Compound & Symmetry & System & Theory & Remark & Result \\
\hline
Mo5N3 & P63/mmc & - & r2SCAN meta-GGA & - & volume per atom 11.5 Å^3/atom \\
Fe6GeSb3 & P63/m & - & r2SCAN, with faces that a learned potential relaxed and DFT didn't & - & E_form of a 5 nm particle from MLFF-relaxed slabs not re-relaxed in DFT 0.229 eV atom⁻¹ \\
Sr2Fe4GeAs3 & Pmn21 & - & r2SCAN meta-GGA & - & D_calc 5.81 g/cm3; cohesive energy per atom 4.00 eV atom⁻¹; density of states at the Fermi level 0.232 per eV per atom \\
Hf5CN4 & #87 & - & r2SCAN meta-GGA & - & formation energy -1.80 eV atom⁻¹ \\
YbSiO3 & C2/c & - & r2SCAN meta-GGA & - & bulk modulus 91 GPa \\
V2Tc & #139 & - & r2SCAN meta-GGA & - & magnetization M 0.00 μ_B/atom \\
K6Tl3Hg10VS20 & #5 & - & r2SCAN meta-GGA & - & formation energy -0.60 eV atom⁻¹ \\
V4AlC3 MAX phase & - & helium at an interstitial site (He_i) & r2SCAN meta-GGA & - & He–host binding energy for a single guest atom -4.14 eV; ΔV on adding one He atom 6.1 Å³; ΔM_tot of the cell on adding one He atom 0.00 μ_B \\
SiP2O7NH3 (01-11) & #143 & - & r2SCAN+rVV10 & - & surface energy 0.86 J/m^2 \\
LiRe2Al & #216 & - & r2SCAN meta-GGA & - & volume per atom 13.6 Å^3/atom \\
AlTa3N4 & #194 & - & r2SCAN meta-GGA & - & D_calc 12.87 g/cm3; signed distance to the hull of all other phases (positive above) 65 meV/atom; cohesive energy per atom 7.19 eV atom⁻¹; density of states at the Fermi level 0.01 per eV per atom \\
PdPtF8 (11-1) & #5 & - & r2SCAN+rVV10 & may be polar & surface energy 0.66 J/m^2 \\
Pt14IrMoS16 & #8 & - & r2SCAN meta-GGA & - & D_calc 10.58 g/cm3; signed distance to the hull of all other phases (positive above) 98 meV/atom; cohesive energy per atom 4.83 eV atom⁻¹ \\
orthorhombic zinc tin nitride (120) & #33 & - & r2SCAN meta-GGA & - & surface energy 1.58 J/m^2 \\
LaTeCl & #62 & - & r2SCAN+rVV10 & - & D_calc 5.92 g/cm3; signed distance to the hull of all other phases (positive above) -28 meV/atom; cohesive energy per atom 5.05 eV atom⁻¹ \\
NaBC & #64 & hydrogen at an interstitial site (H_i) & r2SCAN, against HSE06's band edges & - & E_C − E_D 0.35 eV; distance of the deepest charge transition level from the closer band edge 0.35 eV; energy of the defect's acceptor level (E_VBM = 0) 0.80 eV; H⁺ interstitial formation energy at the valence band edge 0.84 eV \\